[hybrid DFT (HSE06)] As1 Nb1 P2 Ta2, (010)-oriented slab, thickness ≈ 15 Å, indexed as {10-10} in the underlying hexagonal cell, Mo substituted for the outermost Ta: workfunction = 4.5 eV
[DFT-PBEsol] V1 Zn7 [Fm3̄m], substitutional Ga impurity at the Zn site (Ga_{Zn}) (next to 12 Zn), 1/28 substitution (remark: doubtful): energy of substitution = 0.2 eV
[DD-r2SCANH] B2 Ge1 Mn1 O6 [R3̄]: calculated widest gap in the density of states around EF = 6.251 eV, calculated energy gap between occupied and unoccupied states = 6.251 eV, maximum site-projected spin moment = 4.652 μB
[DFT (r2SCAN)] YZrPSe [R3m]: a = 3.831 Å, lattice parameter c = 20.29 Å
[DFT-PBEsol] MgBeSe2 [I-42d], (110) surface, 6.0 Å film: specific surface energy = 0.5 J m⁻²
[DFT-PBEsol] In6AlAs4Sb3 [R3m], neutral Sb vacancy (next to 1 Al and 3 In), 42-atom cell, from the pure elements (remark: doubtful: it relaxed to a cell whose proportions differ from the given one's by over 8%): defect formation enthalpy ΔHf = 1.9 eV
[PET-OMat-S (machine-learned potential)] Ag12 Ga1 Zn3 [P4/mmm], neutral Zn-on-Ag antisite (Zn_{Ag}) (site 3 of 5), supercell size: 32 atoms, reference: pure elements: defect formation enthalpy ΔHf = 0.0 eV
[hybrid DFT (HSE06)] (112̄0) Al1 Ca1 H1 Si1 surface [P3m1], 8.2-Å-thick slab: calculated minimum direct band gap = 1.369 eV
[DFT-PBEsol] (100) Ag2 La1 Si2 surface [I4/mmm], 6.4-Å-thick slab: calculated VBM–CBM gap = 0.0 eV
[PET-OMAD-S (machine-learned potential)] Hf1 Ru2 Si2 [I4/mmm]: lowest optical phonon frequency at Γ (imaginary shown as negative) = 87.45 cm⁻¹
[OFR2] Al3 Ni2 Pt1 [P4/mmm], substitutional Cd impurity at the Al site (Cd_{Al}) (14-fold site), 1/12 substitution: average DOS within approximately ±0.4 eV of the Fermi level = 0.421 states/eV per atom
[DFT-PBEsol] ZrTe, Cl substituting for Te in a sheet, 1 in 18: workfunction = 3.6 eV
[PET-OMat-S (machine-learned potential)] Ba1 Cu2 Rh1 [R3m]: ΔHf = -0.1 eV atom⁻¹
[vdW-DF2] (110) Hf1 Ir2 Y1 surface [P4/mmm], 4.5-Å-thick slab: specific surface energy = 1.2 J m⁻²
[BEEF-vdW] B2 cobalt aluminide [Pm3̄m], substitutional Ge impurity at the Al site (Ge_{Al}), 1/16 substitution: average DOS within approximately ±0.4 eV of the Fermi level = 0.594 states/eV per atom
[hybrid DFT (HSE06)] (010) O2 S2 Sn1 Sr2 surface [C2/m], 7.6-Å-thick slab: E_vac − E_CBM = 2.3 eV
[MACE-MPA-0 (machine-learned potential)] Cu6 Ni5 [C2/m]: Voigt–Reuss–Hill shear modulus = 63.77 GPa, E_VRH = 168.1 GPa, ν_VRH = 0.318, longitudinal wave velocity of the polycrystalline aggregate = 5.186 km/s, polycrystalline transverse sound velocity = 2.679 km/s, Debye characteristic temperature from elastic data = 396.0 K
[hybrid DFT (HSE06)] (101) As1 Ca1 F1 Rh1 surface [P4/nmm], 10.8-Å-thick slab (remark: doubtful: it includes the strain energy of another functional's geometry): specific surface energy = 0.7 J m⁻²
[r2SCAN+rVV10] As3 Co3 Ni1 S5 [R3], substitutional Cu impurity at the Co site (Cu_{Co}), 1/6 substitution: average DOS within approximately ±0.4 eV of the Fermi level = 0.446 states/eV per atom
[hybrid DFT (HSE06)] (100) As4 Ga5 P1 surface [I4̄m2], 7.9-Å-thick slab: calculated minimum direct band gap = 1.951 eV [expt.: bulk GaP0.2As0.8 (alloy, F-43m): band gap 1.65 eV (300 K, direct, electroreflectance)]
[EAM (force field)] W2Al5 [P4/mbm]: Voigt–Reuss–Hill shear modulus = 29.99 GPa, E_VRH = 80.38 GPa, elastic modulus C11 = 107.0 GPa, elastic modulus C12 = 52.98 GPa, elastic modulus C13 = 65.75 GPa, elastic modulus C33 = 216.7 GPa
[hybrid DFT (HSE06)] In1 Na2 S4 Tl1 [P2/m], substitutional Cd impurity at the Tl site (Cd_{Tl}), 1/4 substitution (remark: doubtful: it includes the strain energy of another functional's geometry): energy of substitution = 0.2 eV
[MACE-MPA-0 (machine-learned potential)] Ba2 Cu1 O7 Si2 [P4̄2₁m]: bulk modulus = 78 GPa
[DFT-PBEsol] Au1 Ni1 Sn4 [P2₁/c]: ΔHf = -0.1 eV atom⁻¹
[DFT-PBEsol] Fe3 N2 [Pnma]: average volume per atom = 8 Å³/atom
[r2SCAN+rVV10] (100) As1 Cr3 N1 surface [I4/mcm], 10.5-Å-thick slab (remark: doubtful: the cells may be in different spin or electronic states, so their differences needn't come from the stated change): specific surface energy = 1.1 J m⁻²
[hybrid DFT (HSE06)] Ag1 Al2 Au2 Ca1 [P3̄m1]: calculated VBM–CBM gap = 0.0 eV
[mBEEF] Mg2LaInSi [I4mm], (100) surface, 4.4 Å film (remark: doubtful: it includes the strain energy of another functional's geometry): specific surface energy = 0.9 J m⁻²
[DFT-PBEsol] (101) Al1 Pd2 Y2 surface [P4/mbm], 11.7-Å-thick slab: calculated VBM–CBM gap = 0.0 eV
[hybrid DFT (HSE06)] B2 Nb5 P1 [Fmmm], substitutional As impurity at the P site (As_{P}), 1/4 substitution: average DOS within approximately ±0.4 eV of the Fermi level = 0.208 states/eV per atom
[N12] BaMgAg [I4/mmm], (100) surface, 11.8 Å film: workfunction = 2.7 eV
[DFT (r2SCAN)] Ge2 Ni2 Pd1 Si1 [P4mm], neutral missing Pd atom (V_{Pd}), supercell of 24 atoms: average DOS within approximately ±0.4 eV of the Fermi level = 0.456 states/eV per atom